Calculated properties

We ran transition-state theory on r²SCAN+rVV10 on the reaction O-H* + GeH4 → O-GeH3* + H2 (first ligand exchange) on α-cristobalite SiO2(101) with 4.9 single silanols per nm² (1.63 nm² cell) (remark: this method missed its lab check on barriers) and found that its log_10 r for barrier crossing from the gas phase (r in s⁻¹ per unoccupied site, p = 1 Torr, T = 100 °C) is -20.5, its log_10 r for barrier crossing from the gas phase (r in s⁻¹ per unoccupied site, p = 1 Torr, T = 200 °C) is -15.5, its log_10 r for barrier crossing from the gas phase (r in s⁻¹ per unoccupied site, p = 1 Torr, T = 300 °C) is -12.3, its log_10 r for barrier crossing from the gas phase (r in s⁻¹ per unoccupied site, p = 1 Torr, T = 400 °C) is -10.0, its log10 of the first-order rate constant in s⁻¹ for barrier crossing from the adsorbed state at 100 °C is -13.7 and its log10 of the first-order rate constant in s⁻¹ for barrier crossing from the adsorbed state at 200 °C is -8.3.
We ran transition-state theory on HSE06-D3(BJ)//r²SCAN+rVV10 with a CCSD(T) cluster correction on the etch step (*Si)(*SiH)2Si(OCH3) + H2O(g) → (*Si)(*SiH)Si(OCH3)(OH) + *SiH2 (H2O breaking the Si-Si chain bond) on Si(110) surface with each topmost Si atom bonded to one H atom (1.25 nm² surface cell) (remark: r2SCAN+rVV10 missed its lab check on barriers) and found that its common logarithm of the rate in s⁻¹ per empty site for crossing the barrier from the gas at 1 Torr and 25 °C is -34.2, its common logarithm of the rate in s⁻¹ per empty site for crossing the barrier from the gas at 1 Torr and 250 °C is -18.6, its common logarithm of the rate in s⁻¹ per empty site for crossing the barrier from the gas at 1 Torr and 600 °C is -10.1 and its base-10 logarithm of the first-order rate constant in s⁻¹ for reaction of the adsorbed reactant at 25 °C is -27.0.
When the reaction SiH3Cl(g) → SiH2Cl* + H* (dissociative adsorption) at the two atoms of one dimer (bare Ge and bare Ge) on Cl-terminated Ge(001)-(2×1) except at the reaction site (2.56 nm² surface cell) is calculated with transition-state theory on HSE06-D3(BJ)//r²SCAN+rVV10 (remark: r2SCAN+rVV10 missed its lab check on barriers), the lg(r/s⁻¹) per free surface site, gas → TS, 1 Torr, 300 °C is 2.3, the lg(r/s⁻¹) per free surface site, gas → TS, 1 Torr, 400 °C is 2.2, the lg(r/s⁻¹) per free surface site, gas → TS, 1 Torr, 500 °C is 2.2, the log₁₀ of the first-order rate constant for reaction from the adsorbed state, in s⁻¹, at 300 °C is 7.4, the log₁₀ of the first-order rate constant for reaction from the adsorbed state, in s⁻¹, at 400 °C is 8.2 and the log₁₀ of the first-order rate constant for reaction from the adsorbed state, in s⁻¹, at 500 °C is 8.7.
When the reaction N-SiH2(NH2)* + NH3 → N-SiH(NH2)2* + H2 (co-reactant's ligand exchange; following N-H* + SiH2(NEt2)2 → N-SiH2(NEt2)* + HNEt2 and then N-SiH2(NEt2)* + NH3 → N-SiH2(NH2)* + HNEt2; the grafted Si is bonded to one NH of the surface) on NH2/NH-terminated β-Si3N4(0001) (6.0 and 6.0 nm⁻², respectively) (1.50 nm² supercell) is calculated with transition-state theory on HSE06-D3(BJ)//r²SCAN+rVV10 with a ωB97M-V cluster correction (remark: r2SCAN+rVV10 missed its lab check on barriers), the log_10 r for barrier crossing from the gas phase (r in s⁻¹ per unoccupied site, p = 1 Torr, T = 100 °C) is -15.0, the log_10 r for barrier crossing from the gas phase (r in s⁻¹ per unoccupied site, p = 1 Torr, T = 200 °C) is -11.5, the log_10 r for barrier crossing from the gas phase (r in s⁻¹ per unoccupied site, p = 1 Torr, T = 300 °C) is -9.3, the log_10 r for barrier crossing from the gas phase (r in s⁻¹ per unoccupied site, p = 1 Torr, T = 400 °C) is -7.7, the log10 of the first-order rate constant in s⁻¹ for barrier crossing from the adsorbed state at 100 °C is -9.7 and the log10 of the first-order rate constant in s⁻¹ for barrier crossing from the adsorbed state at 200 °C is -5.3.